1. BaGeO5Ti (space group C2/c): r2SCAN gap slope with pressure 32.9 meV/GPa, computed gap slope with log volume -4.12 eV, hydrostatic bulk modulus 125 GPa